[hybrid DFT (HSE06)] Ga2SiTe [I-42d]: atomic volume = 26 Å³ per atom
[DFT (r2SCAN)] Co3Al2B2(111) [Cmmm]: surface energy γ = 1.8 J m⁻²
[DFT (r2SCAN)] NiPdSi [P-62m]: net magnetic moment μ = 0.0 μB per atom
[r2SCAN, Reuss's bound at 300 K] SrBiO3 [P2_1/c]: r2SCAN-calculated K_Reuss at 300 K = 115.5 GPa
[DFT (r2SCAN)] MnGeO3 [Pnma], (120) surface: surface energy γ = 1.0 J m⁻²
[diffusion Monte Carlo on cohesion (with LDA's fixed nodes)] Mg3TeO6 [R-3]: DMC cohesive energy = 4.58 eV per atom
[DFT (r2SCAN)] Fe4Pt [I4/m]: ΔEf = -0.2 eV per atom
[r2SCAN+U] Y2CuO4 [Cmce]: crystallographic density Dx = 5.77 g/cm^3, signed distance to the hull of all other phases (positive above) = 23 meV/atom
[DFT (r2SCAN)] B2 CoGa: maximum on-site magnetic moment = 0.72 μ_B, Js = 0.00 T, abs(P(EF)) = 0.00 %, FM stabilisation energy against the most favourable competing order = -39 meV per magnetic atom
[DFT (r2SCAN)] CsCl-type iron monosilicide: crystallographic density Dx = 6.87 g/cm^3, signed distance to the hull of all other phases (positive above) = 7 meV/atom, atomisation energy per atom = 4.94 eV per atom, DOS at the Fermi level = 0.13 per eV per atom; vs lab value: FeSi (P213): density 6.1 g/cm³ (300 K)
[r2SCAN+U] CuV5O12 [C2]: net magnetic moment μ = 0.1 μB per atom
[DFT (r2SCAN)] Fe2Co5(20-3) [C2/m]: work function φ = 4.8 eV